First-principles data

## Si2N2O in Cmc21, F on O's site next to P on Si's site, charge -2
r2SCAN results
remark: such values missed their lab check
O 1s initial-state CLS (binding-energy scale, perfect-crystal reference) of one atom at a distance of 4.0 Å from the defect centre: -1.29 eV
N 1s initial-state CLS (binding-energy scale, perfect-crystal reference) of one atom at a distance of 4.1 Å from the defect centre: -0.76 eV
O 1s initial-state CLS (binding-energy scale, perfect-crystal reference) of one atom at a distance of 4.1 Å from the defect centre: -1.56 eV
N 1s initial-state CLS (binding-energy scale, perfect-crystal reference) of one atom at a distance of 4.4 Å from the defect centre: -0.72 eV

## a-Al2O3/a-InGa3Zn2O8 stack, Ga vacancy with added 2 H (charge -1; 2.4 Å into the amorphous InGa3Zn2O8 from the interface; nearest its centre are H at 1.2 Å, H at 1.3 Å and O at 1.6 Å) in a stack
PBEsol on HSE06 geometries results
remark: atoms' shifts narrowly missed their lab check; one small model of the interface; includes a wider rearrangement of the stack
initial-state contribution to the defect-induced Zn 2p binding-energy shift of an atom 3.5 Å from the defect's center: -0.03 eV
initial-state contribution to the defect-induced Ga 2p binding-energy shift of an atom 3.6 Å from the defect's center: -0.37 eV
initial-state contribution to the defect-induced O 1s binding-energy shift of an atom 3.6 Å from the defect's center: -0.35 eV
defect-induced initial-state O 1s binding-energy shift for one atom 3.9 Å from the defect center (lower-valued of 2 site types at that distance): -0.21 eV
defect-induced initial-state O 1s binding-energy shift for one atom 3.9 Å from the defect center (higher-valued of 2 site types at that distance): -0.14 eV
initial-state contribution to the defect-induced O 1s binding-energy shift of an atom 4.0 Å from the defect's center: -0.11 eV

## amorphous HfO2 with 6.7 OH/nm², reaction HfCl4 → HfCl3* + Cl* at a full inhibitor layer of HCOOH (bound by HCOOH + OH* → CHO2* + H2O; 6.7 per nm²), less one molecule per cell,, slab cell with a surface area of 1.19 nm²
r2SCAN+rVV10 results
remark: not checked against measurements; one patch of a glass that a learned potential made; other bonds change too
reaction energy with the products still adsorbed, referenced to the separated reactants: -1.81 eV

## TaAs in I41md, no. 109, self-supporting film (orientation (001), thickness 0.59 nm), 4-atomic-layer slab, asymmetrically terminated with tantalum on top, at 300 K, conduction along the high-conductance in-plane <100> axis
r2SCAN results
remark: not checked against measurements; magnetic here, unlike the bulk, perhaps spuriously
ballistic conductance per unit width: 4.46 G₀/nm
ballistic electrical conductance divided by cross-section area: 0.590 ×10¹⁵ S/m²
ratio of ballistic conductance per cross-sectional area to that of the bulk: 14.5
(σ/τ)/(σ/τ)_bulk at equal constant τ: 10.5
percentage of ballistic conductance carried by majority-spin electrons: 62 %

## amorphous Ga-Zn oxide (Ga:Zn = 1:5), O atom (neighbours Ga at 1.82 Å (which has 4 O), Zn at 1.95 Å (3 O), Zn at 1.99 Å (4 O); 2.47 Å from the defect) at an O vacancy (charge +1; the missing O was bonded to 1 Ga and 3 Zn; nearest metals Zn at 1.4 Å, Zn at 2.1 Å, Zn at 2.2 Å, Ga at 2.3 Å and Zn at 3.4 Å)
r2SCAN results
remark: not checked against measurements; a learned potential made the glass; this form is never the stable one in HSE06
¹⁷O Fermi contact term: -29.4 MHz
smallest-magnitude ¹⁷O A-tensor principal component: -21.9 MHz
principal ¹⁷O hyperfine coupling constant of intermediate magnitude: -22.0 MHz
largest-magnitude principal value of the ¹⁷O hyperfine tensor: -44.2 MHz

## orthorhombic HfO2(100) on amorphous Al2O3, Al atom (bonded to 6 O at 1.79 to 2.18 Å; 0.8 Å into the amorphous Al2O3 from the interface) in a stack
r2SCAN ΔSCF on HSE06 geometries results
remark: atoms' shifts narrowly missed their lab check; one small model of the interface; the frozen core made Al's shifts 12% off in test molecules
ΔEB(Al 2p) referenced to the average line position inside the a-Al2O3 layer: -0.59 eV

## Y-substituted polar orthorhombic Hf0.5Zr0.5O2 with Y on 6.25% of cation sites and 1.56% of the O sites vacant to compensate it, Hf15Zr15Y2O63 SQS (one configuration), (001) film, in-plane strain +2% biaxial, single domain, long axis labelled 1, polarization axis labelled 3 with its sense taken from the fluorite parent
r2SCAN results
remark: not checked against measurements
elastic stiffness C11: 213 GPa
elastic stiffness C22: 352 GPa
elastic stiffness C33: 347 GPa
elastic stiffness C23: 106 GPa
elastic stiffness C13: 62 GPa
elastic stiffness C12: 63 GPa

## amorphous multicomponent oxide with In, Ga and Zn cations in a mole ratio of 1:3:6, O atom (bonded to 1 Ga and 2 Zn; 2.88 Å from the defect) at an O vacancy holding one H (charge +1; as H on metal; the missing O was bonded to 1 In and 2 Zn; nearest metals Zn at 1.9 Å, In at 2.1 Å, Zn at 2.4 Å, Zn at 3.0 Å and Zn at 3.0 Å)
r2SCAN results
remark: not checked against measurements; a learned potential made the glass; without the cell's charged background, about 0.2 eV higher per unit of positive charge; with the core hole its sign may differ
O 1s XPS binding energy shift (initial-state approximation) referenced to the mean of all O sites in the defect-free film: 0.33 eV
O 1s binding energy shift without final-state effects, relative to the same atom in the absence of the defect: 0.18 eV